| Crystal | Space group | Theory | Remark | Result |
|---|---|---|---|---|
| Sr2CoPtO6 | P-1 | r2SCAN+U | - | magnetic polarization J 0.48 T; spin polarisation at the Fermi level -99 % |
| CaMg3Ir | P21/m, no. 11 | r2SCAN | - | average Bader volume of Ca 14.9 Å^3; average Bader volume of Mg 16.5 Å^3; average Bader volume of Ir 49.0 Å^3 |
| ScMg3Rh4 | R-3m, no. 166 | r2SCAN | - | formation energy from the elements -0.67 eV/atom |
| EuCmZrVO6 | Cm, no. 8 | HSE06 | - | calculated E_gap 0.84 eV |
| Cs2AgBaBr5 | Cmc21, no. 36 | r2SCAN+rVV10 shifted to the HSE06 gap | - | photon energy hν at the 1 per micron onset of direct absorption 4.19 eV; calculated absorption onset energy minus bandgap 0.16 eV; photon energy hν at the 10 per micron onset of direct absorption 5.97 eV; linear absorption coefficient (direct transitions, 589 nm) 0.00 per μm; ideal solar conversion efficiency of a 0.5 micron thick PV cell without phonon-assisted absorption 0.0 % |
| Sc2Rh5B2P | P4/mbm, no. 127 | r2SCAN | - | calculated E_gap 0.00 eV |
| Ti2TaPt9 | P4/mmm, no. 123 | r2SCAN | - | formation energy from the elements -0.82 eV/atom |
| Rb3Pb2PaSe6 | C2/m | r2SCAN+rVV10 | - | cell volume per atom 32.3 Å³ per atom |
| ordered Sr2NBr0.8Cl0.2 | R-3m, no. 166 | r2SCAN + SOC | - | valence-band spin splitting 0.00 meV; valence-band spin-splitting constant 0.00 eV Å; magnitude of the conduction-band spin splitting 0.00 meV; spin-splitting coefficient α for conduction electrons 0.00 eV Å |
| Ag2PbInF8 | P-1, no. 2 | HSE06 | - | max. abs. magnetic moment per Ag atom (within atomic spheres) 0.34 μB |
| Rb2CeSnS4 | P2/m, no. 10 | r2SCAN + SOC | - | valence-band spin splitting 0.00 meV; valence-band spin-splitting constant 0.00 eV Å; magnitude of the conduction-band spin splitting 0.00 meV; spin-splitting coefficient α for conduction electrons 0.00 eV Å |
| W2RhIr2B5 | Imm2, no. 44 | r2SCAN | metallic, and in good metals electrons carry most of the heat | Pugh's ratio B/G 1.67; speed of sound (longitudinal) 6.26 km/s; sound velocity vT (shear mode) 3.62 km/s; average sound velocity 4.02 km/s; θD 545 K; minimum lattice thermal conductivity 1.6 W/(m·K) |
| YZnAl2 | Cmcm | r2SCAN | - | interband contribution to ε2 at 0.5 eV 59; interband contribution to ε2 at 0.75 eV 39; interband contribution to ε2 at 1 eV 31; interband contribution to ε2 at 1.25 eV 31; interband contribution to ε2 at 1.5 eV 31; interband contribution to ε2 at 2 eV 27 |
| Cu7Cd4As | Pnnm, no. 58 | r2SCAN | - | formation energy from the elements -0.02 eV/atom |
| CeRuSi3 | I4mm, no. 107 | r2SCAN | - | 5d-projected local density of states at the Fermi level per eV per cerium atom 0.24; 4f-projected local density of states at the Fermi level per eV per cerium atom 2.27; 4d-projected local density of states at the Fermi level per eV per ruthenium atom 0.41; 3p-projected local density of states at the Fermi level per eV per silicon atom 0.19 |
| C6H12K2MnN8O16 | P-1 | r2SCAN+U+rVV10 | - | mh* (3° from b) 3.2 m₀; hole effective mass at 9 degrees from the direction perpendicular to the bc plane 35 m₀ |
| LaAmZr2O7 | Imma, no. 74 | r2SCAN | - | effective valence band density of states (300 K) 4.2e+20 per cm³; separation of the two highest valence bands in the VBM spin channel 0.10 eV; absolute VBM↑–VBM↓ separation 2.09 eV |
| AgAuSbTe3 | P21/m | r2SCAN+rVV10 | - | number of electrons in occupied 5p states per Sb atom 2.9; number of electrons in occupied 5s states per Te atom 1.9; normalized first moment of the occupied Te 5s projected density of states about EF -11.37 eV; number of electrons in occupied 5p states per Te atom 4.3; normalized first moment of the occupied Te 5p projected density of states about EF -2.92 eV |
| C3H8CaNO7P | P21, no. 4 | r2SCAN+rVV10 | - | electron band mass 4.10 m₀ |
| Ag3Mg4F12 | Im-3 | r2SCAN | - | magnetic moment at the Ag site 0.23 μB |
| HgAlTeI | P3m1 | r2SCAN+rVV10 | - | calculated Eg (direct) 2.49 eV; calculated band gap with SOC 1.83 eV |
| Ca2MgIr2In3 | Cm, no. 8 | r2SCAN | - | 3d-projected local density of states at the Fermi level per eV per calcium atom 0.27; 5d-projected local density of states at the Fermi level per eV per iridium atom 0.50; 5s-projected local density of states at the Fermi level per eV per indium atom 0.057; 5p-projected local density of states at the Fermi level per eV per indium atom 0.48 |
| Ba2Ni5Si4 | C2/m | r2SCAN | - | average net Bader charge per Ba atom 1.25 e; average net Bader charge per Ni atom -0.55 e; average net Bader charge per Si atom 0.06 e |
| Ti2Mo5 | R-3m | r2SCAN | - | average Bader volume of Ti 10.2 Å^3; average Bader volume of Mo 17.8 Å^3 |